DFT results

PBEsol predicts that the band of the symmetric C-H stretch of CH3 bonded to C (one mode per cell) at the reacting site after the step Hf-O-H* + ZnEt2 → Hf-O-ZnEt* + C2H6 (earlier: HfCl4 binds at O-H and loses Cl as HCl, then H2O replaces the grafted group's Cl with OH, releasing HCl (three times)) on α-cristobalite SiO2(101) with 4.9 single silanols per nm² (1.6 nm² cell) (remark: such values missed their lab check in r2SCAN+rVV10; another conformer than in r2SCAN+rVV10; the product may have lower forms) has a harmonic frequency of 2935 cm-1.

PBE0-D3(BJ) on r²SCAN+rVV10 geometries gives one CO molecule in non-crystalline TiSi2O6 (at one cell's bottleneck, in a ring of 3 Ti, 4 Si and 7 O atoms, centred 1.93 Å from the nearest atom of the undisturbed glass, closest contact C to O 2.40 Å) (remark: not checked against measurements; a learned potential made the glass) an energy barrier for permeation from the gas phase to the highest saddle point on the most favourable path through the glass of 0.80 eV and a bottleneck energy of the easiest diffusion path through the glass, relative to the most stable site of 1.04 eV.

r²SCAN-D4/SMD//B3LYP-D4 predicts that the aqueous cleavage of the Si-O bond of Si(OH)3-OPO(OH)2 (a cluster model of phosphosilicate glass) by HO2⁻ (keeping its O-O bond) (3 further explicit waters, etchant at 1 mol/L, associative path) (remark: this method missed its lab check; the change with temperature is unreliable) has a common logarithm of the transition-state theory (TST) rate per bond per second in 1 molar etchant at 80 °C of 4.3.

r2SCAN gives an In atom (bonded to 6 O; 3.70 Å from the defect) at an O vacancy (charge 0; the missing O was bonded to 1 In, 1 Ga and 1 Zn; nearest metals In at 1.8 Å, Ga at 2.5 Å, Zn at 2.6 Å, Zn at 2.7 Å and In at 3.3 Å) in amorphous phase of In-Ga-Zn-O with 3:2:1 cation stoichiometry (remark: such values missed their lab check, which had only other elements; a learned potential made the glass; it may ionize in a larger cell) a nuclear quadrupole interaction constant C_Q(¹¹⁵In) of -61 MHz and a η (EFG) of 0.31.

r²SCAN molecular dynamics predicts that the recoil ejection of TiF from the surface of F-modified TiN(100) (8.4 F nm⁻² added to the bare surface) (TiF with 5 Ti-N bonds to the surface given 10.97 eV of translational energy straight out along the normal, its Ti starting 1.77 Å under the highest atom, single run in a 0.71 nm² cell at 0 K) has a kinetic energy of TiF along the surface normal at t = 85.65 fs of 3.44 eV, a kinetic energy of TiF along the surface normal at t = 102.09 fs of 2.61 eV, a kinetic energy of TiF along the surface normal at t = 121.74 fs of 1.86 eV, a kinetic energy of TiF along the surface normal at t = 144.2 fs of 1.54 eV and a kinetic energy of TiF along the surface normal at t = 169.46 fs of 1.31 eV.

r²SCAN+rVV10 gives a CuInP2S6-type monolayer of AgScP2Se6 (in a form with no polar shift, on the polar form's lattice) (remark: not checked against measurements; it has no polar well) an E_rel (reference: polar phase) of 0.0 meV per 10-atom cell.

LDA predicts that bilayer GaSe-structure In2SeTe in AbbA BaaB stacking with Se faces meeting at the interface (Te-In-In-Se below, Se-In-In-Te above) (bottom-up stacking notation, uppercase anions) (remark: not checked against measurements) has a perpendicular distance between facing atomic planes of neighbouring layers of 2.892 angstrom, an interlayer shear mode of rigid layers of 12.7 cm-1 and an interlayer breathing mode frequency in the rigid-layer approximation of 24.4 cm-1.

harmonic transition-state theory on optB88-vdW//rev-vdW-DF2 gives the elementary step AlI3* → AlI2* + I* over Al/Ir-terminated IrAl(110) with 3.9 Al adatoms per nm² (supercell area of 1.02 nm²) (remark: the same calculation in rev-vdW-DF2 missed its lab check on clean surfaces' barriers; it may split as it lands; may be too fast, as any rise to the separated fragments isn't counted) a log10 k_f(200 °C) in s⁻¹ of 11.8, a log10 k_f(300 °C) in s⁻¹ of 11.9 and a log10 k_f(400 °C) in s⁻¹ of 12.0.

TASK predicts that a missing Mo atom near the interface between an amorphous SiO2 overlayer and monolayer MoS2 (interface 1, 3.1 Å into the single-layer MoS2, bonded to 6 S) (remark: one site in one model; includes a wider rearrangement of the stack; the carrier is trapped on other atoms nearby; a broken-symmetry spin state; the same calculation in HSE06 missed its lab check) has an effective correlation energy U_eff at charge state 0 of 1.43 eV and an effective correlation energy U_eff at charge state -1 of 0.19 eV.

HSE06 (partly with r²SCAN force constants) + T-matrix and Boltzmann transport predicts that Bi on Ga's site in β-Ga2O3 [C2/m] (octahedral Ga site, neutral, 1e20 defects/cm³, averaged over directions) (remark: the same calculation in r2SCAN missed its lab check) has a phonon thermal conductivity at 300 K with mean free paths limited to 20 nm by boundary scattering of 4.69 W/(m K), a phonon thermal conductivity at 300 K with mean free paths limited to 100 nm by boundary scattering of 6.61 W/(m K) and a phonon thermal conductivity at 300 K with mean free paths limited to 1000 nm by boundary scattering of 8.99 W/(m K).

PBEsol on r²SCAN+rVV10 geometries gives a free-standing (111) film of 6 cation layers cut from polar orthorhombic (Pca21) Hf0.5Zr0.5O2 (polar axis c, Hf and Zr in alternate planes, 1×2 cell, with 2 × (OH⁻ added on the positive face and H⁺ added on the negative face), doped with 2 La for Hf and 1 O vacancy per 91 Å² cell, dopants in the outermost cation layer at the polarization's negative face) (remark: the same calculation in r2SCAN+rVV10 missed its lab check; includes a lasting rearrangement of the host) an energy of segregation from the slab's innermost layers (negative when energetically favourable) of -1.686 eV per La.

rev-vdW-DF2 gives the band of the O-H stretch of OH bonded to two Al (the higher in wavenumber of 2 such; 3 modes per cell) at the reacting site before the step Ru(chd)(CO)3 → Ru(chd)(CO)2* + CO (chd = 1,3-cyclohexadiene) on α-Al2O3(0001) (hydroxylated, bridging OH: 15.3 nm⁻²) (1.4 nm² surface cell) (remark: not checked against measurements) an infrared intensity per cell for polarization perpendicular to the surface of 30 km/mol.

LAK with a full core hole on r²SCAN geometries gives an O atom (of a hydroxyl; neighbours Ga at 2.09 Å (which has 5 O), In at 2.23 Å (5 O), In at 2.35 Å (6 O); H at 1.007 Å; 1.01 Å from the defect) at interstitial H (charge +1; as a hydroxyl; nearest metals Ga at 2.3 Å, In at 2.4 Å, In at 2.6 Å, Ga at 2.7 Å and In at 2.9 Å) in amorphous In-Ga oxide (In:Ga = 1:2) (1 eV broadening, energy scale calibrated to ZnO's measured peak) (remark: such values missed their lab check; a learned potential made the glass) a leading-edge position of the O K-edge XAS at σ_abs = 0.25 Mb of 533.19 eV, a center of gravity of the O K-edge absorption from 528 to 548 eV of 539.61 eV, a photon energy of the 1st of 3 absorption maxima at the oxygen K edge of 534.4 eV, an O K-edge NEXAFS peak energy (2nd peak out of 3) of 536.5 eV and an energy of the 3rd of 3 absorption maxima at the oxygen K edge of 540.2 eV.

r2SCAN predicts that an O atom (bonded to 1 In, 1 Ga and 1 Zn; 3.63 Å from the defect) at an O vacancy with one H 2.5 Å away (charge -1; as H on metal; the missing O was bonded to 2 Ga and 1 Zn; the metals nearest to the vacant site are Ga at 1.4 Å, Zn at 1.6 Å, Ga at 2.9 Å, Ga at 3.4 Å and Zn at 3.4 Å) in amorphous phase of In-Ga-Zn-O with 2:3:1 cation stoichiometry (remark: such values missed their lab check; a learned potential made the glass; metals trap two of the electrons, and in HSE06 such forms are almost never as stable as charge +1) has a ¹⁷O quadrupole coupling C_Q (eQV_zz/h) of 5.96 MHz and a η (EFG) of 0.33.

DD-PBE0 on HSE06 geometries predicts that a Zr–Si defect pair (Zr_Hf–Si_Hf) in monoclinic HfO2 [P21/c, no. 14] (charge +1, spin 1/2, about C1 symmetry, nucleus: Zr with 7 O at 2.01 to 2.52 Å, part of the defect, 4.1 Å from the atom with the most spin) (remark: the isotropic part is numerically unsure by about 3 MHz; the isotropic part lacks core polarization) has a ⁹¹Zr isotropic hyperfine coupling constant of 0.12 MHz.

optB88-vdW//rev-vdW-DF2 predicts that the ligand-release step Mo((CH3)3CN)2(N(CH3)2)2_ads → Mo((CH3)3CN)(N(CH3)2)2_ads + (CH3)3CN_ads on Si-precovered Mo(110) (11.4 Si per nm²) (supercell area of 1.75 nm²) (remark: the same calculation in rev-vdW-DF2 missed its lab check on clean surfaces' barriers; the surface itself rearranges) has an activation energy from the adsorbed reactant of 0.89 eV, a transition-state energy relative to the gas-phase reactant of -1.74 eV and an E_TS(covered) − E_TS(clean), both relative to the gas phase of 2.50 eV.

LAK on r²SCAN geometries gives an O atom (bonded to 1 In and 2 Ga; 3.68 Å from the defect) at an O vacancy (charge +2; the missing O was bonded to 2 In and 1 Ga; nearest metals In at 2.3 Å, Ga at 2.7 Å, In at 2.8 Å, Ga at 3.1 Å and Ga at 3.3 Å) in amorphous In-Ga-Zn oxide (In:Ga:Zn = 1:4:1) (remark: such values missed their lab check; a learned potential made the glass) a ¹⁷O quadrupole coupling C_Q (eQV_zz/h) of 4.58 MHz.

HISS gives interstitial hydrogen close to the interface between Si3N4 and GaN(1-100) (host a-Si3N4, depth from interface 2: 1.3 Å, bonded neighbors: 1 N at q = +1, 1 Si at q = -1) (remark: one site in one model; one charge is only metastable; the H stays a proton, with its electrons on the stack's own atoms; its depth differs with its charge; the same calculation in HSE06 missed its lab check) an ε(+1/0) − E_VBM, GaN of 5.68 eV.

HSE06 on r²SCAN geometries gives a Ga atom (neighbours O at 1.90, 1.91, 1.97 and 2.02 Å; H at 1.72 Å; nearest metal Ga at 3.11 Å; 1.72 Å from the defect) at an O vacancy with one H 4.4 Å away (charge +1; as H on metal; the missing O was bonded to 1 In and 2 Ga; the metals nearest to the vacant site are Ga at 2.1 Å, Ga at 2.5 Å, In at 2.7 Å, In at 3.1 Å and Ga at 3.2 Å) in amorphous In-Ga mixed oxide with a molar In-to-Ga ratio of 2:1 (remark: such values missed their lab check; a learned potential made the glass) a ⁷¹Ga quadrupolar coupling constant C_Q of 13.8 MHz and a η (EFG) of 0.20.

HSE06 ΔSCF on r²SCAN+rVV10 geometries gives an N atom (bonded to 2 C and Hf, and to Al of the surface; one of 2 alike) of intact adsorbed Hf(NMe2)4 on (0001)-oriented AlN with three-quarters of a monolayer of fluorine atoms, referenced to the topmost aluminum layer (surface coverage 1.00 nm⁻²) (remark: its lab check passed, but had no case like this; the slab has an unscreened polarization field; partly dissociated, with a bond stretched by over 18%; the slab's own field lowers the top's lines by roughly 0.55 eV against the substrate's; a bond of the surface opens) a N 1s binding energy (referenced to the vacuum level of the adsorbate-free surface, calibrated to one measured line) of 404.73 eV and a ΔE_B(N 1s) relative to the substrate line of 1.25 eV.

transition-state theory on rev-vdW-DF2 on r²SCAN+rVV10 geometries gives one triplet O2 molecule in amorphous Y2Si2O7 (remark: not checked against measurements; a learned potential made the glass; the search can miss sites where the gas takes an electron or reacts; uncertain by an order of magnitude or more; a real film may be far more permeable; in some cells a lower path may be missing, or what the saddle joins is unconfirmed, or the barrier is only a lower bound for its path, or the gas is partly an ion, which semilocal DFT favours, or some of the gas's spin passes to the glass, or one of the path's saddles is unconfirmed, so the barrier may be too low, or the top is approximate, as no saddle converged) a common logarithm of the infinite-dilution permeability in mol m⁻¹ s⁻¹ Pa⁻¹ at T = 25 °C (median of 5 supercells) of -61.8, a common logarithm of the infinite-dilution permeability in mol m⁻¹ s⁻¹ Pa⁻¹ at T = 200 °C (median of 5 supercells) of -44.7, a common logarithm of the infinite-dilution permeability in mol m⁻¹ s⁻¹ Pa⁻¹ at T = 400 °C (median of 5 supercells) of -36.0 and a common logarithm of the infinite-dilution permeability in mol m⁻¹ s⁻¹ Pa⁻¹ at T = 900 °C (median of 5 supercells) of -27.1.

HSE06 gives interstitial-type C defect near the boundary of non-crystalline HfO2 on non-crystalline In3GaZn2O8 (0.9 Å into the amorphous In3GaZn2O8 from interface 2, bonded to 3 O at charge +4, bonded to 1 In + 2 O at charge +2) (remark: one site in one model; one charge is only metastable; includes a wider rearrangement of the stack; not converged with the cell's size; its depth differs with its charge; this method missed its lab check) an ε(+4/+3) − E_VBM, a-In3GaZn2O8 of 4.39 eV, an energy from the +4/+3 transition level up to the amorphous In3GaZn2O8 CBM of -2.13 eV, an ε(+4/+3) − E_VBM, a-HfO2 of 4.39 eV and an energy from the +4/+3 transition level up to the amorphous HfO2 CBM of 1.17 eV.

ωB97X-D3(BJ) gives the gas-phase protolysis Ta(N(CH3)2)5 + H2O2 → Ta(N(CH3)2)4(OOH) + HN(CH3)2 an entropy of activation at 298 K with respect to the free reactants (singlet channel, 1 bar standard state) of -186.4 J/(mol K) and a ΔZPE‡ (singlet, relative to separated reactants) of 1.2 kJ/mol.

r²SCAN+rVV10 predicts that the removal of one surface atom as NH3(g) on GaN(0001), with OH on three in four of the top Ga atoms and H2O on the rest, after adsorbing 3.8 HF per nm² (1.05 nm² cell) (remark: not checked against measurements; a rebuilt layer, which a real surface needn't reach; an upper bound; the polar slab has an unscreened field; the starting surface has a lower form) has a lowest removal energy found among the sites, with any ligands supplied by the surface of 1.67 eV.

HSE06 predicts that a Ti dopant on a Ga site in Ga7AlAs8 [F-43m, no. 216] (ordered alloy, 24g site, 4 As neighbours at a mean 2.46 Å) (remark: unreliable, as a larger cell changes the relaxation energy greatly; this method missed its lab check on levels) has a lattice reorganization energy λ (e⁻ capture, initial q = +1) of 0.14 eV and an average vibrational quantum for electron capture by a centre of charge +1 of 28 meV.

HSE06 on r²SCAN+rVV10 geometries predicts that a perovskite (BaTiO3)_8 cell with Ga occupying 1 and Ta occupying 1 of the Ti positions (most stable configuration found, cell and ions fully relaxed, Cm symmetry) (remark: not checked against measurements) has a theoretical E_g of 3.55 eV.

ωB97M-V/SMD//B3LYP-D4 gives the first transition state in the aqueous cleavage of the Si-N bond of Si(OH)3-N(CH3)SiH3 (a cluster model of SiCN) by water (3 further explicit waters, in pure water, associative path; at this point: Si-O forms) a Wiberg bond order between the central Si and the leaving N of 0.44, a central Si atomic charge (IAO) of 1.82 e, an IAO atomic charge on the departing N atom of -0.79 e and a WBI of the forming Si–O bond of 0.24.

r²SCAN molecular dynamics predicts that the Te knock-on in Sb2Te3 (tetradymite structure, recoil atom with 3 Sb bonds, 140-atom supercell at 0 K, r2SCAN+rVV10 equilibrium lattice, kicked along [-0.48 1 -0.52 -0.01], 46° off the nearest bond, line of flight 0.2 Å from the Te atom 4.3 Å ahead) has a maximum kinetic energy of any atom other than the PKA at a recoil energy of 6.91 eV of 0.9 eV, a maximum kinetic energy of any atom other than the PKA at a recoil energy of 8.29 eV of 1.6 eV, a maximum kinetic energy of any atom other than the PKA at a recoil energy of 9.95 eV of 2.6 eV, a maximum kinetic energy of any atom other than the PKA at a recoil energy of 11.9 eV of 3.8 eV, a maximum kinetic energy of any atom other than the PKA at a recoil energy of 13.1 eV of 4.6 eV and a maximum kinetic energy of any atom other than the PKA at a recoil energy of 14.3 eV of 5.5 eV.

PBEsol on HSE06 geometries gives a Ni dopant on a Zr site in m-ZrO2 (charge +1, spin 1/2, about C1 symmetry, nucleus: Zr with 7 O at 2.04 to 2.26 Å, 4.23 Å from the atom with the most spin) (remark: a lower, rearranged state exists) a N↑ − N↓ in the atom's Voronoi cell of -0.001 electrons.

rev-vdW-DF2 predicts that the reaction Hf(HN(CH3)2)(NH2)(Cp)* → Hf(NH2)(Cp)* + HN(CH3)2* on Hf/N-terminated HfN(100) has a Hf-N bond length in the transition state (breaking bond) of 3.12 angstrom, an absolute value of the transition-state imaginary frequency, frozen slab of 47 cm-1, a net Bader charge of the adsorbate at the transition state of -0.09 e and an E_ZPE(TS) − E_ZPE(IS) of -0.03 eV.

B2GP-PLYP-D3(BJ)//ωB97X-D3(BJ) gives the gas-phase dissociative electron attachment e⁻ + SePhCl → SeCl + Ph⁻ (remark: not checked against measurements) a 0 K thermochemical threshold energy of 2.10 eV.

r²SCAN ΔSCF predicts that an O atom (bonded to 1 Si at 1.62 Å and 1 Ti at 1.88 Å with an angle of 95°; bonded to the added Ti; 4.0 Å into the amorphous SiO2 from the electrode's outer plane) at Ti on Si's site (2.1 Å into the amorphous SiO2 from the electrode's outer plane) in a stack of TiN(001)/a-SiO2/TiN(001) (+1.7 O/nm²) (remark: atoms' shifts narrowly missed their lab check; one small model of the interface; the oxide's binding energies are probably too high) has an O 1s core-electron binding energy (CEBE) from the Fermi level, with one-line calibration to experiment of 530.51 eV.